When a surface Ir atom (bonded to O and 9 Ir, and to C of the adsorbate; 1.0 Å below the adsorbate-free surface's top heavy atom) beside the adsorbed product of the step Pt(MeCp)Me3 → C9H15Pt* + H* (Pt(MeCp)Me3 dissociates at a C-H bond of the ring's methyl) on Ir(111) with a quarter monolayer of O adsorbed at fcc hollows in a (2×2) pattern (adsorbed at an areal density of 0.98/nm²) is calculated with r2SCAN on r2SCAN+rVV10 geometries (remark: the product may have lower forms), the Ir Bader charge (ground state) is 0.33 e and the Bader charge of Ir with the core hole (hole charge included) is 0.15 e.
When an O atom (of a hydroxyl; neighbours Zn at 1.87 Å (which has 4 O), Zn at 1.93 Å (4 O); H at 0.989 Å; 0.99 Å from the defect) at interstitial H (charge +1; as a hydroxyl; nearest metals Zn at 2.4 Å, Zn at 2.5 Å, Zn at 2.7 Å, In at 3.1 Å and Ga at 3.4 Å) in amorphous InGaZnO4 of low density (5.53 g/cm³) (1 eV broadening, energy scale calibrated to ZnO's measured peak) is calculated with LAK with a full core hole on r2SCAN geometries (remark: such values missed their lab check; a learned potential made the glass; includes a lasting rearrangement of the glass), the oxygen K-edge photoabsorption onset (defined by σ reaching 0.25 Mb) is 532.96 eV, the center of mass of the O K-edge XAS spectrum between 528 and 548 eV is 539.78 eV, the 1st peak energy in O K-XANES (of 2 peaks) is 535.6 eV and the E_peak (O K-edge XAS, 2nd of 2 peaks) is 539.1 eV.
We ran DFT-PBEsol on diffusion of the Mo self-interstitial along the coincidence interface of tetragonal MoSi2(110) with Si-terminated 3C-SiC(111) (4:9 lattice match, 0.1° rotation, strains of -2% and -2.3% in SiC) (remark: the same calculation in r2SCAN missed its lab check; an idealized interface; the defect's lowest form includes an antisite, and might come apart; may depend on the cell's width) and found that its migration energy barrier in the [-111] direction is 2.29 eV, its in-plane hopping barrier perpendicular to [-111] is 2.29 eV, its migration barrier along the easiest direction, referenced to bulk is 1.06 eV and its migration barrier in the easiest direction minus the bulk's, plus the segregation energy is -4.04 eV.
We ran r2SCAN+rVV10 on single V atom on free-standing ML 1H-MoS2 with a pair of nearest-neighbour vacant S columns (relaxed adsorbed position, 77 atoms per periodic cell of the sheet) and found that its HOMO energy referenced to vacuum at the atom-bearing face is -5.38 eV and its ε_LUMO relative to E_vac on the atom's side is -4.87 eV.
We ran ωB97M-V//ωB97X-D3(BJ) on gaseous TaF5(CO) (name: carbonylpentafluorotantalum) and found that its F 2p contribution to the hole orbital after ionisation without geometry relaxation is 100 % and its hole-orbital RMS radius (vertical ionisation) is 2.0 Å.
When 3-hexyne adsorbed on bare TiN(100) (1.16 nm² cell) is calculated with transition-state theory on r2SCAN+rVV10 (remark: not checked against measurements), the Arrhenius activation energy of molecular desorption at 250 °C is 1.09 eV, the log10 of the prefactor of molecular desorption in s⁻¹ at 250 °C is 17.9, the log10 of the molecular desorption rate constant in s⁻¹ at 150 °C is 4.8, the log10 of the molecular desorption rate constant in s⁻¹ at 250 °C is 7.4, the log10 of the molecular desorption rate constant in s⁻¹ at 350 °C is 9.0 and the log10 of the molecular desorption rate constant in s⁻¹ at 450 °C is 10.2.
We ran DD-PBE0 on (O2)_i in a-GaZnO (Ga:Zn = 1:1) (cavity-adjacent position occupied in the 0 charge state by spin-triplet O2, both O atoms uncoordinated by metal) (remark: a learned potential made the glass; not checked against measurements, and a related check on crystals missed; one site in one model) and found that its transition level ε(-2/0) measured down from the CBM is 1.25 eV, its transition level ε(-1/0) measured down from the CBM is 1.33 eV and its transition level ε(-2/-1) measured down from the CBM is 1.18 eV.
We ran rev-vdW-DF2 on CH2OH/CoSi(100) with mixed Co/Si termination (remark: this method missed its lab check) and found that its formation energy taking CH4(g), H2O(g) and H2(g) as reference states is 0.95 eV.
When the gas-phase dissociative ionization e⁻ + BMeCl → BCl + CH3⁺ + 2 e⁻ is calculated with r2SCAN-D4//ωB97X-D3(BJ) (remark: not checked against measurements), the thermochemical threshold Eth(0 K) is 13.14 eV.
When Al randomly substituted for Y in Al2 Y1 (Fd-3m) (18% of Y sites, equivalent to 5.9 per 100 total lattice sites) is calculated with r2SCAN on PBEsol geometries, the density of states at the Fermi level is 0.51 states/(eV atom).
We ran DFT (r2SCAN) on Zr on Si's site at the extrinsic stacking fault on (111) in SiC (F-43m) (charge 0) (remark: not checked against measurements) and found that its E_seg at the site nearest the fault plane, negative for binding is -0.216 eV and its Δγ per 1% of sites (dilute random solution estimate) is -4.9 mJ/m².
We ran hybrid DFT (HSE06) on W substitutional at the Zr site of freestanding single-layer 1T-ZrSe2 (remark: a lower bound, as the guest's own compounds aren't counted; not checked against measurements) and found that its formation energy of the neutral defect, Zr-rich, relative to body-centred cubic W is 4.44 eV and its formation energy of the neutral defect, Se-rich, relative to body-centred cubic W is -0.27 eV.
When a Zn atom (neighbours O at 1.85, 1.87 and 1.97 Å; nearest metal Zn at 2.98 Å; 2.33 Å from the defect) at an O vacancy (charge +2; the missing O was bonded to 2 In and 2 Zn; nearest metals Zn at 2.3 Å, In at 2.5 Å, In at 2.7 Å, Zn at 3.1 Å and Zn at 3.2 Å) in amorphous InZnO_x (In/Zn = 1/1) is calculated with HSE06 on r2SCAN geometries (remark: such values missed their lab check; a learned potential made the glass), the electric quadrupole interaction constant C_Q(⁶⁷Zn) is 54.9 MHz and the ηQ is 0.55.
When the reaction AlI2* + F* + SiI4(g) → AlI3* + SiFI3(g) at a top Al atom (originally bonded to 3 F and 3 O) on fluorinated α-phase Al2O3(0001) with 10.2 F per square nanometre (after surface restructuring, in a cell of 1.37 nm²) is calculated with ωB97M-V//r2SCAN+rVV10 (remark: not checked against measurements; a state may be metastable; the starting site has a lower form; the surface has many rebuilt forms, and lower ones may exist), the ΔE of ligand uptake is 0.84 eV.
When an isolated 1.75 nm thick (0001) slab of Mo1 P1 (P-6m2) (11 atomic layers, Mo-terminated on both sides, ordered O adlayer of 5.5 atoms/nm² on the top surface) is calculated with DFT (r2SCAN), the separation of atomic planes 1 and 2 from the top after relaxation is 1.480 Å, the separation of atomic planes 2 and 3 from the top after relaxation is 1.652 Å and the separation of atomic planes 3 and 4 from the top after relaxation is 1.577 Å.
When C replacing Hf in monoclinic HfO2 (charge state -4, off-site C (interstitial–vacancy-like), free-carrier scattering neglected, defect concentration 1×10²⁰ cm⁻³, directionally averaged) is calculated with PBEsol (partly with r2SCAN force constants) + T-matrix and Boltzmann transport (remark: the same calculation in r2SCAN missed its lab check on dopants that give free carriers; the defect's scattering is probably a little low; the host's anharmonic force constants fit less well than usual), the phonon thermal conductivity at 300 K with defect-induced force-constant changes but no mass difference is 7.83 W/m-K.
When rutile TiO2 with 1 Sr for Ti and 1 O vacancy in 16 formula units (lowest arrangement found, stress-free, space group Cm, the ideal rutile cell's axes a ≤ b) is calculated with r2SCAN+rVV10 (remark: not checked against measurements; the rutile cell is partly reconstructed; the rutile cell can't hold a distortion that may lower it; undoped rutile TiO2 comes out much too soft; includes local shifts around the defects), the average polar shift of Ti in the a direction is 0.000 Å, the average polar displacement of Ti along b is 0.000 Å and the mean polar off-centring of titanium along the c axis is 0.050 Å.
When interstitial Fe in corundum-type Ga2O3 (charge state +2, 4 unpaired electrons, free-carrier scattering neglected, defect concentration 1 × 10²⁰ cm⁻³) is calculated with PBEsol (partly with r2SCAN force constants) + T-matrix and Boltzmann transport (remark: the same calculation in r2SCAN missed its lab check on dopants that give free carriers; the defect's scattering is probably a little low; leaves out scattering by the defect's spin or reorientation), the 300 K lattice thermal conductivity k⊥c is 11.3 W/m-K and the lattice contribution to the thermal conductivity in the c direction at 300 K is 12.0 W/m-K.
When S on N's site in β-Si3N4 (P63/m) (charge -2, spin 1/2, on the N site with 3 Si at a mean 1.74 Å, about C1 symmetry, nucleus: Si with 3 N at 1.77 to 1.85 Å and 1 Si at 2.44 Å, 3.03 Å from the atom with the most spin) is calculated with hybrid DFT (HSE06) (remark: this charge is never the stable one; the isotropic part lacks core polarization), the ²⁹Si a_iso is -22.4 MHz and the axial component b of the ²⁹Si hyperfine tensor (A∥ = a + 2b) is -10.9 MHz.
When tetrakis(dimethylamido)zirconium adsorbed on a full inhibitor layer of acetic acid (bound by AcOH → C2H3O2* + ½ H2; 7.4 per nm²), less one molecule per cell, on W(110) (clean surface) (at a gas pressure of 10 Pa, in a 1.48 nm² simulation cell) is calculated with transition-state theory on rev-vdW-DF2//r2SCAN+rVV10 (remark: not checked against measurements; with estimated vibrations), the log₁₀ of the equilibrium fractional surface coverage of the undissociated molecule at 250 °C, reactions excluded is -11.5.
When AlCl3 adsorbed on the Ru (0001) facet is calculated with detailed balance with unit sticking on RPBE//rev-vdW-DF2 (remark: the same calculation in rev-vdW-DF2 missed its lab check on binding energies; some starts fell apart, so it may be short-lived), the log₁₀ of the desorption rate coefficient in s⁻¹ at 200 °C is 4.7, the log₁₀ of the desorption rate coefficient in s⁻¹ at 300 °C is 6.6 and the log₁₀ of the desorption rate coefficient in s⁻¹ at 400 °C is 8.0.
When the gas-phase reaction MoO2Br2 + Si(OH)(NH2)3 → MoO2(OSi(NH2)3)Br + HBr (second reactant: a molecular model of a silanol on nitride; surface modeled: silicon nitride) is calculated with transition-state theory with Eckart tunneling on r2SCAN-D4//ωB97X-D3(BJ) (remark: not checked against measurements; another of the model's groups binds in the highest saddle, which may lie too low), the log10 of the bimolecular rate constant in cm³/(molecule·s) at 100 °C (high-pressure limit) is -15.0, the log10 of the bimolecular rate constant in cm³/(molecule·s) at 200 °C (high-pressure limit) is -15.5, the log10 of the bimolecular rate constant in cm³/(molecule·s) at 300 °C (high-pressure limit) is -15.7 and the log10 of the bimolecular rate constant in cm³/(molecule·s) at 400 °C (high-pressure limit) is -15.9.
We ran rev-vdW-DF2 on the reaction Co(tmeda)Cl2* → Co(CH3N(CH3)CH2CHN(CH3)CH3)Cl2* + H* on Si-terminated CoSi2(111) (tmeda: tetramethylethylenediamine) (remark: this method puts whole depositions too far uphill; a bond is so stretched that an adsorbate may be little more than its pieces) and found that its energy of reaction with all species adsorbed separately is -0.64 eV.
We ran rev-vdW-DF2 on the reaction C2H6(a) → C2H5(a) + H(a) on δ-Ni2Si(100), Ni termination, b < a < c axis convention (remark: this method missed its lab check) and found that its intrinsic activation energy of the surface step, from the adsorbed reactant is 0.79 eV and its transition-state energy relative to the gas-phase reactant is 0.41 eV.